Simulation summary

At the r2SCAN+rVV10 level, tricarbonyl(1,3-cyclohexadiene)ruthenium adsorbed on TiN(111), with a full layer of NH in the places of the next N (1.08 intact molecules per nm²) (remark: an idealized termination) shows a deformation energy of the surface of 0.04 eV, an adsorbate distortion energy of 0.01 eV, an interaction energy of the deformed adsorbate and surface of -0.69 eV and a nonlocal dispersion contribution to the adsorption energy of -0.50 eV.